In-Ga-Zn oxide (amorphous, 5:1:6 metal atomic ratio), In atom (bonded to 5 O and 1 H; to 5 O without the defect; 1.86 Å from the defect) at an O vacancy holding two H (charge 0; as two H on metals; the missing O was bonded to 4 Zn; nearest metals Zn at 1.9 Å, Zn at 1.9 Å, Zn at 1.9 Å, Zn at 2.2 Å and Ga at 3.5 Å) by LAK on r2SCAN geometries (remark: such values missed their lab check, which had only other elements; a learned potential made the glass) => QCC C_Q for In-115 -223 MHz
InN(10-10) clean surface, neutral Ca atom on In's site, 1.61 nm² cell by r2SCAN+rVV10 => mean Ca–host bond length with Ca in the top atomic layer 2.47 Å, mean distance from Ca in the second atomic layer to its bonded host neighbours 2.30 Å, mean Ca–host bond length d_avg at a site in the third atomic layer 2.31 Å, mean length of the Ca atom's bonds to the host in the fourth atomic layer 2.31 Å, average bond length between a Ca atom in the sixth atomic layer and its host neighbors 2.30 Å
(-111)-oriented monoclinic HfO2 after surface hydroxylation (2.3 × 10¹⁴ terminal and 2.3 × 10¹⁴ bridging OH groups/cm²), C atom (in C9H21O3Ti; bonded to H, O and 2 C; one of 3 alike) of the adsorbed product of the step O-H* + Ti(OiPr)4 → O-Ti(OiPr)3* + iPrOH, coverage 0.76 per nm² by HSE06 ΔSCF on r2SCAN+rVV10 geometries (remark: not checked against measurements; the product may have lower forms) => core-level C 1s binding-energy shift (relative to C bonded to H, O and 2 C in gaseous Ti(OiPr)4) -0.27 eV
alpha-quartz SiO2 (P3221), B on Si's site next to S on O's site, charge 0, spin 1/2, about C1 symmetry, nucleus: O with 2 Si at 1.61 Å, 3.19 Å from the atom with the most spin by r2SCAN on HSE06 geometries (remark: in a test radical the isotropic part was over 25% off the all-electron value) => ¹⁷O A_iso -7.59 MHz, anisotropic ¹⁷O hyperfine coupling constant b (A∥ = a + 2b) -2.34 MHz
fluorinated rutile SnO2 (110) facet with 9.3 × 10¹⁴ F atoms/cm², reaction Sn* + 4 F* + 4 NH3(g) → Sn vacancy + Sn(NH2)4(g) + 4 HF(g) at a top Sn atom (originally bonded to 5 O and 1 F), 1.29 nm² cell by r2SCAN+rVV10 (remark: this method missed its lab check on which materials etch; sensitive to the slab's thickness) => total reaction energy per atom removed 8.23 eV
amorphous indium-gallium oxide (1:2 In:Ga), In atom (bonded to 6 O at 2.08 to 2.39 Å), defect-free, quenched sample 3 by r2SCAN (remark: such values missed their lab check, which had only other elements; a learned potential made the glass) => QCC C_Q for In-115 -121 MHz, EFG asymmetry parameter η 0.30
the reaction Al(C2H5)2* + CuCl* → Al(C2H5)2Cl* + Cu* on Al/Cu-terminated θ-CuAl2(101) by r2SCAN+rVV10//rev-vdW-DF2 (remark: this method puts whole depositions too far uphill) => reaction energy relative to isolated adsorbed species, without coadsorbate interactions -0.33 eV
amorphous Ga-Zn oxide (Ga:Zn = 5:1), O atom (bonded to 1 Ga and 2 Zn; to 2 Ga and 2 Zn without the defect; 3.21 Å from the defect) at interstitial H (charge +1; as a hydroxyl; nearest metals Ga at 2.3 Å, Ga at 2.5 Å, Zn at 2.6 Å, Ga at 2.6 Å and Zn at 3.1 Å) by r2SCAN (remark: not checked against measurements; a learned potential made the glass; without the cell's charged background, about 0.2 eV higher per unit of positive charge; with the core hole its sign may differ) => initial-state O 1s binding energy relative to the average for oxygen in the defect-free film -0.31 eV, initial-state contribution to the O 1s binding energy shift, referenced to the same atom with no defect present -0.18 eV
amorphous indium-gallium oxide (2:1 In:Ga), In atom (with a share of the trapped electrons; neighbours O at 2.16, 2.21, 2.39 and 2.52 Å; nearest metal In at 3.09 Å; 2.83 Å from the defect) at interstitial H (charge -1; as a hydroxyl; nearest metals In at 2.5 Å, Ga at 2.7 Å, In at 2.8 Å, In at 2.8 Å and Ga at 2.9 Å) by r2SCAN (remark: not checked against measurements; a learned potential made the glass; it may ionize in a larger cell; metals trap two of the electrons, and in HSE06 such forms are almost never as stable as charge +1; includes a lasting rearrangement of the glass; without the cell's charged background, about 0.2 eV higher per unit of positive charge; with the core hole its sign may differ) => initial-state In 1s binding energy relative to the average for indium in the defect-free film 0.17 eV, initial-state contribution to the In 1s binding energy shift, referenced to the same atom with no defect present 0.19 eV
In-Ga-Zn oxide (amorphous, 10:1:1 metal atomic ratio), In atom (bonded to 6 O at 2.08 to 2.60 Å), defect-free, quenched sample 6 by r2SCAN (remark: such values missed their lab check, which had only other elements; a learned potential made the glass; the sign means little, as η is near 1) => QCC C_Q for In-115 -199 MHz, EFG asymmetry parameter η 0.92
Ti2AlN (P63/mmc), O trapped at a vacancy of Al, O next to 3 Ti, including the vacancy's formation, O taken from O2 gas, removed Al referred to the pure element by RPBE on rescaled r2SCAN geometries (remark: not checked against measurements) => energy of solution ΔE_sol (ZPE not included) -0.82 eV, E_sol incl. r2SCAN ZPE -0.79 eV
gas-phase oxidative addition CuCp + CH3OH → CuH(CH3O)Cp by transition-state theory with Eckart tunneling on PBE0-D3(BJ)//ωB97X-D3(BJ) (remark: the same calculation in ωB97M-V missed its lab check on rates; may be far slower at low pressure) => common logarithm of the high-pressure limiting rate coefficient in cm³ molecule⁻¹ s⁻¹ at 100 °C -23.8, common logarithm of the high-pressure limiting rate coefficient in cm³ molecule⁻¹ s⁻¹ at 200 °C -21.6, common logarithm of the high-pressure limiting rate coefficient in cm³ molecule⁻¹ s⁻¹ at 300 °C -20.2, common logarithm of the high-pressure limiting rate coefficient in cm³ molecule⁻¹ s⁻¹ at 400 °C -19.1
bare Rh(111), band of the Hf-Cl stretch of Cl bonded to Hf (one mode per cell) at the reacting site after the step HfCl4 → HfCl3* + Cl*, 1.0 nm² cell by rev-vdW-DF2 (remark: not checked against measurements; the product may have lower forms) => infrared intensity per cell for polarization perpendicular to the surface 19 km/mol
layered hexagonal (held flat) AlN with C on 4.17% of the anion sites and O on 4.17% of the anion sites, stress-free, Al48C2N44O2 cell by HSE06 on r2SCAN+rVV10 geometries (remark: this method missed its lab check) => calculated E_gap (counting any defect levels) 4.5 eV
clean amorphous InGaZnO4, Cl atom (bonded to Ta, and to Ga of the surface) of intact adsorbed TaCl5, coverage 0.86 per nm² by PBEsol ΔSCF on r2SCAN+rVV10 geometries (remark: not checked against measurements; one small patch, and a learned potential made the glass; partly dissociated, with a bond stretched by over 18%; a bond of the surface opens) => Cl 2p3/2 core-electron binding-energy shift relative to molecular TaCl5 in the gas phase, Cl bound to Ta, mean over 5 atoms -0.60 eV
SiCl4(ads) on Si-terminated t-WSi2(112) (O precoverage = 12.1 nm⁻²), 1.24 nm² cell by rev-vdW-DF2 (remark: this method missed its lab check on clean surfaces; the surface itself rearranges; may include a further rebuilding of the surface) => adsorption energy (negative values indicate binding) -0.47 eV, ΔΔE_ads vs. clean surface (positive = weaker binding) -0.06 eV
W_Zn-doped MgZnO2 (Pmc21) at 12.5% site fraction, 2.6×10²¹ W/cm³, ordered alloy, periodic array of neutral dopants, at the undoped r2SCAN lattice, site symmetry m, no spin-orbit coupling by TASK on r2SCAN geometries (remark: not checked against measurements; the host is distorted throughout the cell; another form is close in energy, and other methods may prefer it; the valence band edge is ill-defined) => mean energy of the minority-spin W d level in the conduction band above the valence band edge 5.71 eV, onset of the minority-spin W d-derived conduction-band states above the VBM 4.93 eV, E_top(W d, minority spin, in CB) − E_VBM 6.22 eV, occupancy of the minority-spin W d level in the conduction band 0.0 %, W projection of the minority-spin W d-like band in the CB 63 %
silicon interstitial close to the SiO2/Si3N4 interface, 6.6 Å into the amorphous Si3N4 from interface 2, bonded to 4 N at charge +4, bonded to 1 H + 2 N + 1 Si at charge -2 by HSE06 (remark: one site in one model; its rebonding leaves an atom further out short of a bond; the defect moves or rebonds away from this site; not converged with the cell's size; this method missed its lab check) => effective electron correlation energy, U_eff, of the defect in charge state +2 1.55 eV, effective electron correlation energy, U_eff, of the defect in charge state +1 -0.42 eV
Si–Ge bond oxidation in SiF3-Ge(SiH3)3 (SiGe cluster model) by aqueous H2O2, 3 further explicit waters, etchant at 1 mol/L, multistep oxidation by ωB97M-V/C-PCM//B3LYP-D4 (remark: this method missed its lab check; ωB97M-V's barriers for Ge and SiGe are far above those from measured etch rates) => overall free-energy barrier ΔG‡ (25 °C, largest climb from the reactants or any earlier minimum) 67.2 kJ mol⁻¹, per-bond log10 TST rate (rate in s⁻¹) for 1 M etchant at T = 25 °C 1.0
Br-covered Ag(111) at a coverage of 3.5 Br atoms/nm², starting from the clean surface, reaction Br(g) → Br(surface), 0.86 nm² cell by rev-vdW-DF2//r2SCAN+rVV10 (remark: r2SCAN+rVV10 missed its lab check) => mean differential reaction energy over the range from zero to this coverage -2.86 eV
RuAl (Pm-3m), randomly placed Pd atoms on Ru sites, 11.8 per 100 lattice sites, or 24% of the Ru sites, atoms at rest, averaged over directions by PBEsol + Kubo-Greenwood => residual (zero-temperature) resistivity 23.7 μΩ cm, ratio of residual resistivity ρ0 to defect content 2.0 μΩ cm per % of sites
Ge-O bond breaking by H3PO4(aq) in GeO2 modeled as a Ge(OH)3-OGe(OH)3 cluster, 2 further explicit waters, etchant at 1 mol/L, associative path by ωB97M-V/SMD//B3LYP-D4 (remark: this method missed its lab check) => relative electronic energy of the pre-reactive complex (separated reactants set to zero) -70.0 kJ mol⁻¹, electronic energy of the Ge–O bond-forming first transition state with respect to the separated reactants -44.8 kJ mol⁻¹, electronic energy change from the separated reactants to the first intermediate (adduct) -60.1 kJ mol⁻¹, electronic energy ΔE of the second TS (transfer of H) measured from the separated reactants -32.1 kJ mol⁻¹, E_elec rel. to isolated reactants (2nd intermediate, adduct) -49.7 kJ mol⁻¹, third-step (Ge–O bond scission) transition-state electronic energy relative to the reactants at infinite separation -42.2 kJ mol⁻¹
elementary step TiBr4* → TiBr3* + Br* on Al3Ti(110) (Al termination) with CH3 pre-adsorbed at 7.1 per nm², 1.4 nm² cell by r2SCAN+rVV10//rev-vdW-DF2 (remark: the same calculation in rev-vdW-DF2 missed its lab check on clean surfaces' barriers; an adsorbed state may be short-lived; the layer has a lower arrangement that the search missed; the search may have missed a lower arrangement of the layer; the layer is metastable; getting through the layer probably has a higher barrier) => activation barrier relative to the adsorbed reactant 1.01 eV
bare Pt(111), ordered monolayer of the phosphonic acid C12H27O3P (R-PO(OH)2 → RPO3H* + ½ H2, R = dodecyl), 5 molecules per nm², 1 per cell by BEEF-vdW on rev-vdW-DF2 geometries (remark: not checked against measurements; includes a rearrangement of the surface) => SAM formation energy per molecule vs the unfunctionalized surface and gas-phase precursor (negative if exothermic) -0.84 eV